First-principles data

[r2SCAN on HSE06 geometries] GaN (gallium nitride), (B_Ga–Al_Ga) defect complex, charge +1, spin 1/2, about Cs symmetry, nucleus: Ga with 4 N at 1.93 to 1.95 Å, 1.94 Å from the atom with the most spin, mean of 2 alike (remark: the isotropic part lacks core polarization; in a test radical the isotropic part was over 25% off the all-electron value): isotropic ⁶⁹Ga hyperfine coupling a = -100 MHz, axial ⁶⁹Ga hyperfine coupling b (A∥ = a + 2b) = 1.20 MHz